Simulation summary

* an O vacancy in amorphous In-Ga oxide (In:Ga = 1:5), 180-atom sample no. 6: HSE06 (relaxed in HSE06) + transition-state theory with r2SCAN prefactors (remark: a learned potential made the glass; not checked against measurements; corrected for the glass's own relaxation) log10 of the effective defect diffusivity in cm²/s at 100 °C, Fermi level at the conduction band minimum, including trapping at charge 0 -33.6, log10 of the effective defect diffusivity in cm²/s at 200 °C, Fermi level at the conduction band minimum, including trapping at charge 0 -26.6, log10 of the effective defect diffusivity in cm²/s at 300 °C, Fermi level at the conduction band minimum, including trapping at charge 0 -22.0
* interstitial H in amorphous In2O3, 180-atom sample no. 3: HSE06 + transition-state theory with r2SCAN prefactors (remark: a learned potential made the glass; the activation energy is too high, to judge by measurements) common logarithm of the defect's diffusion coefficient in cm² s⁻¹, charge state +1, 100 °C -18.2
* a-In-Ga-Zn-O (In:Ga:Zn = 4:1:1) containing an H_i defect, mean over samples: r2SCAN + transition-state theory (remark: a learned potential made the glass; the activation energy is too high, to judge by measurements) common logarithm of the defect's diffusion coefficient in cm² s⁻¹, charge state +1, 100 °C -17.8, common logarithm of the defect's diffusion coefficient in cm² s⁻¹, charge state +1, 200 °C -14.4, common logarithm of the defect's diffusion coefficient in cm² s⁻¹, charge state +1, 300 °C -12.2, common logarithm of the defect's diffusion coefficient in cm² s⁻¹, charge state +1, 400 °C -10.6
* oxygen vacancy in amorphous indium–gallium–zinc oxide (In:Ga:Zn atomic ratio 2:3:1), number of atoms: 174, sample index: 4: HSE06 + transition-state theory with r2SCAN prefactors (remark: a learned potential made the glass; not checked against measurements; corrected for the glass's own relaxation) common logarithm of the defect's diffusion coefficient in cm² s⁻¹, charge state +2, 100 °C -17.4, common logarithm of the defect's diffusion coefficient in cm² s⁻¹, charge state +2, 200 °C -13.9, common logarithm of the defect's diffusion coefficient in cm² s⁻¹, charge state +2, 300 °C -11.7, common logarithm of the defect's diffusion coefficient in cm² s⁻¹, charge state +2, 400 °C -10.1
* vacant O site in amorphous Ga–Zn oxide (Ga:Zn = 5:1), mean over samples: HSE06 + transition-state theory with r2SCAN prefactors (remark: a learned potential made the glass; not checked against measurements) common logarithm of the defect's diffusion coefficient in cm² s⁻¹, charge state +2, 100 °C -23.6, common logarithm of the defect's diffusion coefficient in cm² s⁻¹, charge state +2, 200 °C -18.9
* interstitial H in amorphous In-Ga oxide (In:Ga = 1:1), 180-atom sample no. 8: r2SCAN + transition-state theory (remark: a learned potential made the glass; the activation energy is too high, to judge by measurements) common logarithm of the defect's diffusion coefficient in cm² s⁻¹, charge state +1, 100 °C -20.0
* interstitial H in amorphous In-W-Zn oxide (In:W:Zn = 3:1:2), 155-atom sample no. 3: DD-PBE0 + transition-state theory with r2SCAN prefactors (remark: a learned potential made the glass; the activation energy is too high, to judge by measurements on In-Ga-Zn oxides) log10 of the effective defect diffusivity in cm²/s at 100 °C, Fermi level at the conduction band minimum, including trapping at charge -1 -24.1, log10 of the effective defect diffusivity in cm²/s at 200 °C, Fermi level at the conduction band minimum, including trapping at charge -1 -19.2, log10 of the effective defect diffusivity in cm²/s at 300 °C, Fermi level at the conduction band minimum, including trapping at charge -1 -16.0, log10 of the effective defect diffusivity in cm²/s at 400 °C, Fermi level at the conduction band minimum, including trapping at charge -1 -13.7
* an O vacancy in amorphous Ga-Zn oxide (Ga:Zn = 1:5), mean over samples: HISS + transition-state theory with r2SCAN prefactors (remark: a learned potential made the glass; not checked against measurements) common logarithm of the defect's diffusion coefficient in cm² s⁻¹, charge state +2, 100 °C -23.5
* an O vacancy in amorphous In-Ga-Zn oxide (In:Ga:Zn = 1:1:2), 162-atom sample no. 4: r2SCAN + transition-state theory (remark: a learned potential made the glass; not checked against measurements; corrected for the glass's own relaxation) log10 of the effective defect diffusivity in cm²/s at 100 °C, Fermi level at the conduction band minimum, including trapping at charge 0 -18.3, log10 of the effective defect diffusivity in cm²/s at 200 °C, Fermi level at the conduction band minimum, including trapping at charge 0 -14.6, log10 of the effective defect diffusivity in cm²/s at 300 °C, Fermi level at the conduction band minimum, including trapping at charge 0 -12.3, log10 of the effective defect diffusivity in cm²/s at 400 °C, Fermi level at the conduction band minimum, including trapping at charge 0 -10.8
* a-In-Ga-Zn-O (In:Ga:Zn = 3:1:2) containing an H_i defect, number of atoms: 168, sample index: 2: r2SCAN + transition-state theory (remark: a learned potential made the glass; the activation energy is too high, to judge by measurements) common logarithm of the defect's diffusion coefficient in cm² s⁻¹, charge state +1, 100 °C -21.5, common logarithm of the defect's diffusion coefficient in cm² s⁻¹, charge state +1, 200 °C -17.4, common logarithm of the defect's diffusion coefficient in cm² s⁻¹, charge state +1, 300 °C -14.6, common logarithm of the defect's diffusion coefficient in cm² s⁻¹, charge state +1, 400 °C -12.6
* interstitial H in amorphous In-Ga-Sn oxide (In:Ga:Sn = 4:1:1), mean over samples: HSE06 (relaxed in HSE06) + transition-state theory with r2SCAN prefactors (remark: a learned potential made the glass; the activation energy is too high, to judge by measurements on In-Ga-Zn oxides) log10 of the effective defect diffusivity in cm²/s at 100 °C, Fermi level at the conduction band minimum, including trapping at charge -1 -19.5, log10 of the effective defect diffusivity in cm²/s at 200 °C, Fermi level at the conduction band minimum, including trapping at charge -1 -15.7, log10 of the effective defect diffusivity in cm²/s at 300 °C, Fermi level at the conduction band minimum, including trapping at charge -1 -13.1, log10 of the effective defect diffusivity in cm²/s at 400 °C, Fermi level at the conduction band minimum, including trapping at charge -1 -11.4
* H_i in a-In-Ti-O (In:Ti = 5:1), number of atoms: 155, sample index: 4: HSE06 (relaxed in HSE06) + transition-state theory with r2SCAN prefactors (remark: a learned potential made the glass; the activation energy is too high, to judge by measurements on In-Ga-Zn oxides) common logarithm of the defect's diffusion coefficient in cm² s⁻¹, charge state +1, 100 °C -14.8, common logarithm of the defect's diffusion coefficient in cm² s⁻¹, charge state +1, 200 °C -12.0, common logarithm of the defect's diffusion coefficient in cm² s⁻¹, charge state +1, 300 °C -10.2, common logarithm of the defect's diffusion coefficient in cm² s⁻¹, charge state +1, 400 °C -9.0
* a-In-Ga-Zn-O (In:Ga:Zn = 1:1:4) containing an H_i defect, number of atoms: 156, sample index: 2: DD-PBE0 + transition-state theory with r2SCAN prefactors (remark: a learned potential made the glass; the activation energy is too high, to judge by measurements) common logarithm of the defect's diffusion coefficient in cm² s⁻¹, charge state +1, 100 °C -17.4, common logarithm of the defect's diffusion coefficient in cm² s⁻¹, charge state +1, 200 °C -14.0
* a-In-Si-Zn-O (In:Si:Zn = 3:1:2) containing an H_i defect, number of atoms: 145, sample index: 3: HSE06 (relaxed in HSE06) + transition-state theory with r2SCAN prefactors (remark: a learned potential made the glass; the activation energy is too high, to judge by measurements on In-Ga-Zn oxides) common logarithm of the defect's diffusion coefficient in cm² s⁻¹, charge state +1, 100 °C -17.1, common logarithm of the defect's diffusion coefficient in cm² s⁻¹, charge state +1, 200 °C -13.9, common logarithm of the defect's diffusion coefficient in cm² s⁻¹, charge state +1, 300 °C -11.8, common logarithm of the defect's diffusion coefficient in cm² s⁻¹, charge state +1, 400 °C -10.3
* interstitial H in amorphous In-Sn-Zn oxide (In:Sn:Zn = 3:1:2), 145-atom sample no. 3: DD-PBE0 + transition-state theory with r2SCAN prefactors (remark: a learned potential made the glass; the activation energy is too high, to judge by measurements on In-Ga-Zn oxides) common logarithm of the defect's diffusion coefficient in cm² s⁻¹, charge state +1, 100 °C -16.5, common logarithm of the defect's diffusion coefficient in cm² s⁻¹, charge state +1, 200 °C -13.2, common logarithm of the defect's diffusion coefficient in cm² s⁻¹, charge state +1, 300 °C -11.2, common logarithm of the defect's diffusion coefficient in cm² s⁻¹, charge state +1, 400 °C -9.7
* an O vacancy in amorphous InGaZnO4 of low density (5.24 g/cm³), 168-atom sample no. 2: HSE06 (relaxed in HSE06) + transition-state theory with r2SCAN prefactors (remark: a learned potential made the glass; not checked against measurements) log10 of the effective defect diffusivity in cm²/s at 100 °C, Fermi level at the conduction band minimum, including trapping at charge 0 -25.7, log10 of the effective defect diffusivity in cm²/s at 200 °C, Fermi level at the conduction band minimum, including trapping at charge 0 -20.6, log10 of the effective defect diffusivity in cm²/s at 300 °C, Fermi level at the conduction band minimum, including trapping at charge 0 -17.3